Compound	Case	Method	Remark	Result
gas-phase dissociative electron attachment e⁻ + NbF4(NHMe) → NbF3(NHMe)⁻ + F	-	r²SCAN-D4//ωB97X-D3(BJ)	not checked against measurements	0 K thermochemical threshold energy 4.82 eV
an isolated pair of neutral Fe and Pb atoms	lowest electronic state found, head-on collision, by centre-of-mass energy	scalar-relativistic Hartree-Fock	not checked against measurements; lacks spin-orbit coupling, which matters here	r_min at 1 eV 2.209 angstrom; r_min at 3 eV 2.025 angstrom; r_min at 10 eV 1.754 angstrom; r_min at 30 eV 1.471 angstrom; r_min at 100 eV 1.169 angstrom; r_min at 300 eV 0.902 angstrom